DFT results

## RaBaFe4O8 in #81
r2SCAN+U results
energy of formation: -2.08 eV per atom

## ScRh2Al3 in #191
DFT-r2SCAN results
density: 5.64 g/cm³
energy above competing phases: 108 meV/atom
cohesive energy: 5.17 eV/atom
states at Fermi level: 0.59 per eV per atom

## Ba3Tb2O5I2 in #136
r2SCAN+rVV10 results
density: 6.43 g/cm³
energy above competing phases: 34 meV/atom

## Cs2CuInCl6 in #225
r2SCAN+rVV10 results
calculated least direct gap: 0.08 eV

## Cs2ScF5 in #123
DFT-r2SCAN results
density: 3.66 g/cm³
cohesive energy: 4.91 eV/atom

## bismuth oxysulfide in #58
DFT-PBE results
density: 8.56 g/cm³
cohesive energy: 3.81 eV/atom

## orthorhombic Na2CrO4 in Cmcm
PBE+U results
density: 2.68 g/cm³
experiment: density 2.72 g/cm³

## MgV2O4 in I-4
PET-OMat, harmonic (on a structure that the potential relaxed and DFT didn't) results
lowest optical phonon at Γ (negative if imaginary) by a learned potential: 194 cm⁻¹
highest phonon at Γ without the LO shift by a learned potential: 593 cm⁻¹
lowest phonon among the waves that double the cell (negative if imaginary) by a learned potential: 48 cm⁻¹
most imaginary phonon (negative, or 0 if there is none) by a learned potential: 0 cm⁻¹
top of the phonon spectrum by a learned potential: 647 cm⁻¹
mean phonon frequency by a learned potential: 351 cm⁻¹

## Hf5CoIn3 in #193
DFT-r2SCAN results
volume: 20.7 Å³ per atom

## InWO4 in P-1
DFT-HSE06 results
calculated band gap: 1.58 eV

## lithium metaborate in #19
G0W0 from r2SCAN, before the exciton results
calculated band gap by G0W0, before the exciton: 11.49 eV

## α-boron oxide
DFT-HSE06 results
calculated band gap: 8.51 eV
experiment: band gap 9.0 eV (α, hexagonal)